{"formula": "monoclinic In4TeSe5", "sg": "Pm", "xc": "HSE06", "calculated direct band gap [eV]": 1.73}
{"formula": "monoclinic Zn2BrF3", "sg": "P2_1", "xc": "HSE06", "calculated direct band gap [eV]": 4.50}